According to PBEsol+DMFT, Fe₄CoPt intermetallic in P2/m has a largest persistent d-electron local moment in the paramagnet of 2.352 μB and a max. d-shell μ_inst of 2.651 μB. At the PBEsol+DMFT level, LaV₆Sn₆ intermetallic in P6/mmm shows a largest persistent d-electron local moment in the paramagnet of 0.329 μB and a max. d-shell μ_inst of 1.980 μB. At the PBEsol+DMFT level, Ge on the Al site in manganese aluminum fluoride (MnAlF₅) in Cmcm (1/6 substitution) shows a largest persistent d-electron local moment in the paramagnet of 4.926 μB and a max. d-shell μ_inst of 4.933 μB. According to PBEsol+DMFT, TiCrIrZn intermetallic in F4̄3m has a largest persistent d-electron local moment in the paramagnet of 3.104 μB and a max. d-shell μ_inst of 3.406 μB. At the PBEsol+DMFT level, Mn3Ir4Ga in Pmmm shows a largest persistent d-electron local moment in the paramagnet of 2.849 μB and a max. d-shell μ_inst of 3.197 μB. At the PBEsol+DMFT level, a (101)-oriented surface of neodymium cobalt phosphide (NdCo₂P₂) in I4/mmm (3.5 Å thick film) shows a largest persistent d-electron local moment in the paramagnet of 0.382 μB, a max. d-shell μ_inst of 1.416 μB and an effective mass enhancement of 1.617. According to PBEsol+DMFT, Ru₄Co₄Au intermetallic in I4/mmm has a largest persistent d-electron local moment in the paramagnet of 0.429 μB, a max. d-shell μ_inst of 1.570 μB and an effective mass enhancement of 1.574. According to PBEsol+DMFT, a (010)-oriented surface of hafnium titanium nitride (HfTi₂N₂) in Immm (4.1 Å thick film) has a largest persistent d-electron local moment in the paramagnet of 0.198 μB, a max. d-shell μ_inst of 1.516 μB and an effective mass enhancement of 1.245.